First-principles data

Calculations on the reaction Mg* + 2 F* + 2 CH3OH(g) → Mg vacancy + Mg(OCH3)2(g) + 2 HF(g) at a top Mg atom (originally bonded to 5 F) on (110) surface of MgF₂ (cell area 1.58 nm²) with ωB97M-V//r²SCAN+rVV10 (remark: r2SCAN+rVV10 missed its lab check on which materials etch) yield an overall reaction energy per atom removed of 7.29 eV.

With r²SCAN molecular dynamics, we obtain for the recoil ejection of SiF from the surface of α-cristobalite SiO2(101) with 4.9 F per nm² (kick 50° from the outward normal at a random open azimuth to the group SiF as a whole, which has 3 Si-O bonds to the surface and whose Si lies 1.45 Å below the highest atom, 1.63 nm² cell at 0 K, one trajectory after a recoil of 29.55 eV) a mag. moment on the SiF (atomic spheres, 7.44 fs) of 0.00 μ_B, a mag. moment on the SiF (atomic spheres, 17.27 fs) of 0.36 μ_B, a mag. moment on the SiF (atomic spheres, 28.75 fs) of 0.02 μ_B, a mag. moment on the SiF (atomic spheres, 40.65 fs) of 0.00 μ_B, a mag. moment on the SiF (atomic spheres, 55.91 fs) of 0.00 μ_B and a mag. moment on the SiF (atomic spheres, 71.71 fs) of 0.02 μ_B.

Calculations on an O atom (bonded to 3 In at 2.06 to 2.09 Å) in a-InGaZnO (In:Ga:Zn = 10:1:1) (non-defective cell, melt-quench realization 5) with LAK on r²SCAN geometries (remark: such values missed their lab check; a learned potential made the glass) yield a nuclear quadrupole coupling constant C_Q of ¹⁷O of 4.41 MHz.

With r²SCAN, we obtain for an O atom (bonded to 2 In and 2 Ga; 3.87 Å from the defect) at interstitial H (charge +1; as a hydroxyl; nearest metals Ga at 2.4 Å, In at 2.5 Å, In at 2.8 Å, In at 2.9 Å and In at 3.0 Å) in a-InGaZnO (In:Ga:Zn = 3:2:1) (remark: such values missed their lab check; a learned potential made the glass; the sign means little, as η is near 1) a nuclear quadrupole coupling constant C_Q of ¹⁷O of 3.35 MHz and an electric-field-gradient (EFG) asymmetry η of 0.94.

Calculations on an O atom (bonded to 1 Ga and 2 Zn; 3.02 Å from the defect) at an O vacancy (charge +2; the missing O was bonded to 1 Ga and 3 Zn; nearest metals Zn at 1.8 Å, Zn at 2.1 Å, Zn at 2.3 Å, Ga at 2.5 Å and Zn at 3.2 Å) in amorphous Ga-Zn oxide (Ga:Zn = 1:5) with r²SCAN (remark: such values missed their lab check; a learned potential made the glass) yield a nuclear quadrupole coupling constant C_Q of ¹⁷O of 4.66 MHz and an electric-field-gradient (EFG) asymmetry η of 0.68.

Calculations on Sc on Zn's site in MgZn7Se8 (space group F-43m) (an ordered alloy, on the 4b site with 4 Se neighbours at a mean 2.47 Å) with r²SCAN with HSE06 band edges + a polaron self-interaction correction (remark: this method missed its lab check on levels) yield a zero-phonon line (ZPL) for hole capture at q = 0 of 2.30 eV, a Franck–Condon shift for hole capture at charge 0 of 0.28 eV, a mean phonon energy Eph for capture of a hole by the 0 charge state of 24 meV, a lower limit of the Huang-Rhys parameter for hole capture at q = 0 of 11.5, a classical barrier for nonradiative hole capture in charge state 0 of 3.68 eV and a FWHM at 300 K of the luminescence from hole capture by a centre of charge 0 of 0.29 eV.

With HSE06-D3(BJ)//r²SCAN+rVV10 with a CCSD(T) cluster correction, we obtain for the etch step (*N)2(*NH)Si(OCH3) + HF(g) → (*N)2SiF(OCH3)···*NH2 (HF adding across the Si-N back bond (to *NH)) on β-Si₃N₄(0001) with 6.0 × 10¹⁴ NH₂/cm² and 6.0 × 10¹⁴ NH/cm² (in-plane cell area of 1.50 nm²) (remark: r2SCAN+rVV10 missed its lab check on barriers) an energy barrier from the adsorbed reactants to the transition state of 1.65 eV.

Calculations on interstitial vanadium diffusion in NbC (space group Fm3̄m, #225) with r²SCAN (remark: not checked against measurements) yield a migration barrier in all three dimensions of 1.11 eV and a solution energy at the highest saddle point, relative to bulk V of 7.27 eV.